DFT results

A neutral La monovacancy (V_La) (site 5 of 5) in tetragonal La14InSn intermetallic (space group P4/mmm) (simulation box of 32 atoms) was studied in r²SCAN, where its N(E) within ~0.4 eV of EF equals 1.286 states/eV per atom.